First-principles data

tetragonal In$_{3}$Ir$_{12}$HfB$_{2}$ (#115) by r²SCAN -> magnetic moment 0.00 μB/atom